Calculated properties

At the GFN1-xTB (tight binding) level, Ga_Si (site 1 of 8) in monoclinic Si8C7Ge (space group Pm) (1/16 substitution) shows a D(E) averaged from about 0.4 eV below to about 0.4 eV above E_F of 0.021 states/eV per atom.

According to DFT-r2SCAN, the (100) surface of CuGaO2 (space group Pna21) (10.7 Å film) has a CBM depth below vacuum of 4.6 eV.